HSE06 gives AgAuMg2 [Fm-3m, no. 225] a DOS within ~0.2 eV of EF of 0.237 states/eV per atom and an average electron speed at the Fermi level of 14.50 10⁵ m/s.
PBEsol predicts that PdPt3Si2 [C222, no. 21] has a minimum optical phonon frequency ω_min at the Γ point (imaginary modes negative) of 92.03 1/cm, an electron-phonon mass enhancement parameter λ of 0.251 and an electronic MFP λe (T = 300 K) of 29.64 nm.
PET-OMat-S (machine-learned potential) gives Zn3BeS4 [I-42m, no. 121] a G_Hill of 40.12 GPa, a Hill Young's modulus EH of 102.1 GPa, an energy difference ΔE with respect to the P-43m phase of -8.37 meV/atom, a Poisson's ratio from the Hill-averaged bulk and shear moduli of 0.272, an isotropic aggregate VP of 5.870 km s⁻¹ and an aggregate shear-wave velocity VS of 3.284 km s⁻¹.
r2SCAN+SOC predicts that Au3PdTa2 [P4mm, no. 99] has an E_form of -0.16 eV per atom.
MACE-MPA-0 (machine-learned potential) gives BiZr2NaTe2 [R-3m, no. 166] an E_form of -0.71 eV per atom.
HSE06 predicts that Ge4SnTe5 [R-3m, no. 166] has a calculated bandgap of 0.32 eV.
vdW-DF-C09 gives PtNiMo2Ti8 [I4/mmm, no. 139] (remark: doubtful: it includes the strain energy of another functional's geometry) an E_form of -0.29 eV per atom.
PBEsol+D3(BJ) predicts that CdHgTe2 [P-4m2] (remark: doubtful: it includes the strain energy of another functional's geometry) has a ΔH_mix relative to CdTe (F-43m) and HgTe (F-43m) of 3.597 meV/atom.
r2SCAN+D3(BJ) predicts that LaNaTe2 [R-3m, no. 166] has a conduction-band effective mass of 0.49 m_e.
r2SCAN gives EuIr2Ge2 [Fmmm] a DOS within ~0.4 eV of EF of 1.022 states/eV per atom, a near-EF spin polarization of 73.59 % and a maximum spin magnetic moment on a single atom of 6.810 μB.
MS0 gives ZrMoS4 [R3m] (remark: doubtful: it includes the strain energy of another functional's geometry) an E_form of -1.05 eV per atom.
HSE06 predicts that ScCsTe2 [C2/c, no. 15] has a volume per atom of 47.2 Å³ per atom.